Calculated properties

Compound & Space group & System & Method & Surface energy [J/m2] \\
\hline
wurtzite cadmium monosulfide(101̄0) surface & P6₃mc & 14.5 Å film & PBE & 0.32 \\